According to r²SCAN+rVV10, HgBe2F6 (C2/c) has a me* of 0.82 m_e.
At the r²SCAN+D4 level, rhombohedral BiAlO3 (R3c, #161) shows a me* of 0.39 m_e.